Computed values

orthorhombic Al$_{4}$IrLa [#63] / r²SCAN / avg. Bader charge (La): 1.30 e / avg. Bader charge (Ir): -4.49 e / avg. Bader charge (Al): 0.80 e
tetragonal Zn$_{2}$K$_{2}$RbF$_{7}$ [#139] / r²SCAN / avg. Bader charge (Rb): 0.90 e / avg. Bader charge (K): 0.89 e / avg. Bader charge (Zn): 1.51 e / avg. Bader charge (F): -0.81 e
CeAs2P3 [P21/m] / r²SCAN / avg. Bader charge (Ce): 1.70 e / avg. Bader charge (As): -0.41 e / avg. Bader charge (P): -0.29 e
monoclinic TiGa$_{4}$O$_{8}$ [#12] / r²SCAN / avg. Bader charge (Ga): 1.99 e / avg. Bader charge (Ti): 2.38 e / avg. Bader charge (O): -1.29 e
rhombohedral CoNi$_{3}$Se$_{6}$ [#146] / r²SCAN / avg. Bader charge (Ni): 0.52 e / avg. Bader charge (Co): 0.58 e / avg. Bader charge (Se): -0.35 e
tetragonal Ir$_{5}$Sc$_{3}$B$_{2}$ [#127] / r²SCAN / avg. Bader charge (Sc): 1.66 e / avg. Bader charge (Ir): -1.04 e / avg. Bader charge (B): 0.11 e
hexagonal Fe$_{12}$Ti$_{2}$P$_{7}$ [#174] / r²SCAN / avg. Bader charge (Ti): 1.54 e / avg. Bader charge (Fe): 0.27 e / avg. Bader charge (P): -0.90 e
Ba2Pd4InSb3 [P-4m2] / r²SCAN / avg. Bader charge (Ba): 1.29 e / avg. Bader charge (Pd): -0.64 e / avg. Bader charge (In): 0.36 e / avg. Bader charge (Sb): -0.12 e